Al3CuSc2 [No. 166] by r2SCAN => Sc phonon band center 189 cm⁻¹, Cu phonon band center 138 cm⁻¹, Al phonon band center 269 cm⁻¹
BaAg2VSeS3 [P1] by r2SCAN => Ag phonon band center 73 cm⁻¹, Ba phonon band center 74 cm⁻¹, V phonon band center 252 cm⁻¹, Se phonon band center 128 cm⁻¹, S phonon band center 213 cm⁻¹